DFT results

r2SCAN + T-matrix and Boltzmann transport gives a vacant N lattice site in wurtzite indium(III) nitride (space group No. 186) (defect charge +1, conc. 1E20 cm-3, temp. 300 K, relaxation-time approx., w/o free-carrier scattering) (remark: this method missed its lab check on dopants that give free carriers; the defect's scattering is probably a little low; a lower structure may have been missed; this charge state may not be the stable one) a phonon frequency (below which 50% of the heat is carried) of 1.4 THz and a phonon mean free path (below which 50% of the heat is carried) of 180 nm.